Computed values

Q: What does dielectric-dependent r2SCAN hybrid on r2SCAN geometries give for F_C at the Si-core 90° Shockley partial in the basal plane of SiC [P63mc] (4H polytype, Burgers vector 1/3⟨1-100⟩, line along ⟨11-20⟩, glide plane (0001), core structure: glide set, with the single-period reconstruction, one defect per 12.3 Å of line) (remark: the same calculation in r2SCAN missed its lab check in Si; the clean core has a lower form, which was corrected for)?
A: The binding energy to the dislocation (positive if they attract, charge +1) is 2.31 eV.

Q: What does HSE06 on r2SCAN geometries give for Ar on an interstitial site at the Shockley partial with a 90° angle between Burgers vector and dislocation line in Si [Fd-3m] (Burgers vector 1/6⟨112⟩, line along ⟨110⟩, glide plane (111), core structure: glide set, with the single-period reconstruction, one defect per 15.4 Å of line) (remark: the same calculation in r2SCAN missed its lab check; the clean core has a lower form, which was corrected for)?
A: The binding energy to the dislocation (positive if they attract, Fermi level 0.1 eV above the valence band) is 2.72 eV and the binding energy to the dislocation (positive if they attract, Fermi level 0.98 eV above the valence band) is 2.94 eV.